Computed values

[DD-r²SCAN] m-HfO2, interstitial O, total spin moment of 0 μB in the +2 charge state and 1 μB in the +1 charge state (remark: a lower electronic state was found; the host also self-traps holes; such values missed their lab check): vertical photoionization energy (hole release from charge +2) = 5.30 eV
[r²SCAN+rVV10] amorphous SiO2 surface with an OH density of 4.1 nm⁻², (cyclopentadienyl)tris(dimethylamido)hafnium adsorbed on a full inhibitor layer of benzotriazole (bound by benzotriazole + OH* → C6H4N3* + H2O; 2.1 per nm²), less one molecule per cell,, surface cell area 1.45 nm² (remark: one patch of a glass that a learned potential made; the reference layer relaxed to a lower form; the slab has a lower form): shortest distance from the molecule's H to the surface's O = 2.25 Å, height of the precursor's Hf above the undisturbed layer's top heavy atom = 0.8 Å, net Bader charge of the adsorbed molecule = 0.04 e